Simulation summary

## KAsTeO6 (Imma), no spin
r2SCAN results
density: 4.82 g/cm³
cohesive energy: 3.93 eV/atom

## Nb$_{3}$Ir (Pm$\bar{3}$n)
r2SCAN results
phonon-limited resistivity at 300 K along the best direction in r2SCAN: 30.10 μΩ cm
ratio of the highest to the lowest resistivity by direction in r2SCAN: 1.00
phonon-limited resistivity at 77 K by Ziman's formula in r2SCAN: 4.28 μΩ cm
rise of the phonon-limited resistivity with temperature at 300 K in r2SCAN: 0.366 % per K
Drude lifetime of the electrons at 300 K in r2SCAN: 9.4 fs
plasma energy in r2SCAN: 4.15 eV

## Ti$_{6}$O (P$\bar{3}$1c)
r2SCAN results
shear modulus: 30 GPa
Young's modulus: 84 GPa

## cubic LaAlO$_{3}$
r2SCAN results
static dielectric constant: 32.1
measured: LaAlO3 (phase not stated): static permittivity 25

## MgGeN2 (I-42d)
r2SCAN results
lattice thermal conductivity along a at 300 K by the Boltzmann equation in r2SCAN: 65.59 W/(m K)
lattice thermal conductivity along b at 300 K by the Boltzmann equation in r2SCAN: 65.59 W/(m K)
lattice thermal conductivity along c at 300 K by the Boltzmann equation in r2SCAN: 70.88 W/(m K)
free path beyond which half of the heat is carried at 300 K by the Boltzmann equation in r2SCAN: 188.4 nm
mean lattice thermal conductivity with one isotope of each element at 300 K by the Boltzmann equation in r2SCAN: 75.32 W/(m K)
share of the heat-carrying phonons' scattering that is by four-phonon collisions at 300 K by the Boltzmann equation in r2SCAN: 2.0 %

## (311)-oriented Hf$_{2}$MnIr surface (Fm$\bar{3}$m), spin polarization neglected
r2SCAN results
surface energy: 2.71 J/m²

## Rb2SnO3 (Cmcm)
r²SCAN+rVV10 results
net magnetic moment: 0.00 μB per atom

## (001)-oriented SmGd$_{3}$Al$_{4}$O$_{12}$ surface (Pm)
r2SCAN results
surface energy: 1.73 J/m²